compound & space group & method & remark & zone-center TO phonon frequency [cm⁻¹] & lab value \\
\hline
wurtzite GaN & P63mc & r²SCANh & the highest polar mode's & 563 & zone-centre TO phonon = 559 cm⁻¹ (wurtzite, E1, unstrained) \\
rock-salt YbS & - & vdW-DF3-opt2 & - & 233 & zone-centre TO phonon = 199 cm⁻¹ (IR) \\
CdSiP2 chalcopyrite & - & r²SCAN+rVV10 & the highest polar mode's & 484 & - \\
perovskite MgKF3 & Pm-3m & PBE0 & the highest polar mode's & 445 & - \\
rock-salt CaS & Fm-3m & HSEsol & - & 235 & zone-centre TO phonon = 229 cm⁻¹ \\
CdO & Fm-3m & BEEF-vdW & - & 228 & zone-centre TO phonon = 32.5 meV \\
zinc-blende GaSb & - & PBE+D3 & - & 221 & zone-centre TO phonon = 231 cm⁻¹ (zincblende, single crystal, 300 K, Raman scattering) \\
cubic BaF2 & - & HSE06+D3 & - & 186 & zone-centre TO phonon = 181 cm⁻¹ (fluorite, far-IR reflectance) \\